Computed values

## rhombohedral Hf2InN [#160]
r²SCAN results
basal-plane ρλ: 15.39 10⁻¹⁶ Ω m²
ρ0 × λ (∥ c): 22.21 10⁻¹⁶ Ω m²

## tetragonal Ti2NbIn [#123]
r²SCAN results
basal-plane ρλ: 8.305 10⁻¹⁶ Ω m²
ρ0 × λ (∥ c): 20.41 10⁻¹⁶ Ω m²